Computed values

Formula	Symmetry	System	Method	Remark	VBM depth below vacuum [eV]
SiP₂O₇(101̄0)	P6₃/m	-	r2SCAN+rVV10	-	9.46
DySCl(001)	Pmmn	-	r2SCAN+rVV10	4f levels left out	7.08
Pa₄Lu₃LaO₁₆(112)	P4̄m2	-	DFT-r2SCAN	-	6.38
FeNiP6	Pna21	(100) surface, no spin	DFT-r2SCAN	-	5.27
Ti₂HfSr₂Cs₂O₈F₂(100)	Fmm2	-	r2SCAN+rVV10	-	3.17
Lu₂BaO₄(130)	Cmcm	-	DFT-r2SCAN	-	4.08
Sn₃ScCa₄(211)	I4/mcm	-	DFT-r2SCAN	-	3.03
ordered CaTe₀.₅Se₀.₅(101̄4)	R3̄m	-	r2SCAN+rVV10	-	4.70
Cs₂GeCl₄(010)	Fmm2	-	r2SCAN+rVV10	-	4.16
GaTeI(100)	P2₁/c	-	r2SCAN+D4	-	6.19
MnSiN₂(100)	Pna2₁	-	DFT-r2SCAN	-	4.25
HfReO4(AsO4)	P21/m	(001) surface	r2SCAN+rVV10	-	8.80
Cu₉O₁₀(001)	P1̄	-	r2SCAN+U+rVV10	-	6.34
Co₅Na₂O₁₀(010)	P2₁/m	-	r2SCAN+U+rVV10	-	3.62
CaGeO3 perovskite	Pnma	(012) surface	DFT-r2SCAN	-	6.85
TlIn2F7	Cmmm	(110) surface	r2SCAN+rVV10	-	7.84